First-principles data

At the PBEsol ΔSCF on r2SCAN+rVV10 geometries level, a surface Mo atom (bonded to O and 10 Mo, and to N of the adsorbate; 1.2 Å below the adsorbate-free surface's top heavy atom) beside adsorbed atomic N on Mo(110) with half a monolayer of O adsorbed at three-fold hollows in a (2×1) pattern (surface coverage 0.89 nm⁻²) shows a Mo 3d5/2 core-level binding energy relative to E$_F$ (calibrated against one experimental peak) of 228.11 eV and a Mo 3d5/2 relative binding energy (substrate line set to zero) of 0.21 eV.

At the r2SCAN ΔSCF level, an In atom (with a share of the trapped electrons; neighbours O at 2.17, 2.22, 2.28 and 2.42 Å; nearest metal Zn at 2.64 Å; 1.41 Å from the defect) at an O vacancy (charge 0; the missing O was bonded to 2 In and 2 Zn; nearest metals In at 1.4 Å, Zn at 2.0 Å, Zn at 2.0 Å, Zn at 3.3 Å and Ga at 3.3 Å) in a-InGaZnO$_4$ (cooling rate 270 K/ps) (remark: not checked against measurements; a learned potential made the glass; the structure isn't a minimum in HSE06; includes a lasting rearrangement of the glass) shows an In 3d BE shift vs. mean In BE of the defect-free film of -0.22 eV.

At the DD-r2SCAN level, an Y-on-Al substitution paired with an O-on-N substitution in aluminium nitride (ground-state structure at each charge state q) (remark: not checked against measurements) shows a V$_{rel}$ (q = +1, E$_F$ = VBM) of 10.7 Å3, a relaxation volume ΔV$_{rel}$ of the +1 charge state, Fermi energy at the conduction band edge of 17.8 Å3, a dΔE_f/dε for (001) in-plane biaxial strain (positive in tension), q = +1, ε$_F$ = 0 at the VBM of -187 meV/%, a lowest slope of formation energy vs. tensile strain among defect orientations, uniaxial stress along [100], charge +1, Fermi level at the valence band maximum of -82 meV/% and a maximum strain derivative of the defect formation energy over orientations, uniaxial tension along [100], charge state +1, Fermi level at the VBM of -36 meV/%.

According to RPBE//r2SCAN+rVV10, the reaction H2Se(g) → SeH* + H* (dissociative adsorption) at the two atoms of one dimer (bare Ge and bare Ge) on Ge(001)-(2×1):H surface, apart from the reacting sites (2.56 nm² surface cell) (remark: not checked against measurements) has an adsorption energy before reaction (negative if bound) of -0.28 eV and a reaction energy ΔE, separated reactants → product of -1.36 eV.

At the r2SCAN level, a Re-on-Al substitution in nickel monoaluminide (Pm$\bar{3}$m) (remark: it's magnetic in only some functionals) shows a relaxation volume V$_{rel}$ calculated with a supercell of 216 lattice sites of 3.5 Å3, a shortest defect–Ni distance of 2.50 angstrom, a net atomic charge of the Re defect atom from Bader analysis of -0.63 e and a μ_Re of the defect atom (local, > 0 if aligned with the cell moment) of 0.65 Bohr magnetons.

At the rev-vdW-DF2//r2SCAN+rVV10 level, α-cristobalite SiO$_2$(101) bearing 4.9 single silanols per nm², after substitution of 3.7 OH per nm² by F (1.63 nm² surface cell) shows a surface-modification-induced change in vacuum level relative to the electrostatic potential at the slab center of 0.65 eV.

At the rev-vdW-DF2 level, the band of the symmetric N-H stretch of weakly hydrogen-bonded NH2 bonded to Si (7 modes per cell) at the reacting site before the step N-H* + MoF6 → N-MoF5* + HF on β-Si3N4(0001) with 6.0 NH2 and 6.0 NH per nm² (1.5 nm² cell) (remark: not checked against measurements) shows an out-of-plane IR intensity per cell of 0.2 km/mol.

At the r2SCAN level, non-defect Si-O bond near the interface of a-SiO$_2$ covered by a-ZrO$_2$ (1.4 Å into the amorphous SiO2 from interface 1, total charge 0, reaction: Si-O + H2 → Si-H + H-O) (remark: one path at one site in one model; the products have a lower arrangement; only H's modes are counted; not checked against measurements) shows a zero-point vibrational energy (ZPVE) correction to the forward barrier height, with H of 0.095 eV, a ZPE correction to the forward barrier (D) of 0.067 eV, a ZPE correction to the reverse activation energy (H) of -0.138 eV, a zero-point shift of the backward barrier, ²H of -0.098 eV, a ZPE correction to the reaction energy (H) of 0.233 eV and a change in reaction energy due to zero-point energy, deuterated of 0.165 eV.

According to r2SCAN+rVV10, the etch step (*Si)SiHF2 + H2O(g) → *SiH + SiHF2(OH)(g) (H2O breaking the last Si-Si back bond) on Si(111):H (1 H per top Si) (1.15 nm² surface cell) (remark: not checked against measurements) has a reactant adsorption energy (negative if bound) of -0.23 eV, a reaction energy from separated reactants to separated products of -1.02 eV, a ΔE$_{rxn}$ from isolated reactants to adsorbed products (before desorption) of -1.18 eV and a desorption energy of the gas-phase product of 0.16 eV.

According to r2SCAN ΔSCF on r2SCAN+rVV10 geometries, a C atom (bonded to 3 H and Si) of intact adsorbed SiMe2(NMe2)2 on clean cubic TaN(100) in a distorted geometry (surface coverage 0.65 nm⁻²) (remark: its lab check passed, but had no case like this; the thin slab distorts; the surface is metastable, as it has a lower form; partly dissociated, with a bond stretched by over 18%; the slab is probably too thin, so it may be 0.4 eV off; the hole is probably overscreened in this small cell) has a C 1s core-level binding energy relative to E$_F$ (calibrated against one experimental peak) of 285.41 eV.

According to rev-vdW-DF2, solid Os3(C5HF6N2)(CO)10H (C5HF6N2 has SMILES FC(F)(F)c1cc(C(F)(F)F)[n-]n1) (molecular solid, P21/c, 4 f.u. per primitive cell) has a mean Os–C bond distance of 1.925 angstrom, a mean Os–N bond distance of 2.145 angstrom, a mean Os-Os bond length of 2.906 Å, a mean bridged Os-Os distance of 2.928 Å, a nearest O–C distance between neighboring molecules of 2.99 angstrom and a nearest F–C distance between neighboring molecules of 3.01 angstrom.

According to r2SCAN+rVV10, polar orthorhombic (Pca21) ZrO$_2$ with Tm on 12.5% of the cation sites and compensating vacancies on 3.12% of the O sites (fully relaxed, single Zr$_{28}$Tm$_4$O$_{62}$ SQS) has a density (ρ) of 6.371 g/cm³ and an ω$_{eff}$ of the polar phonons of 261 cm⁻¹.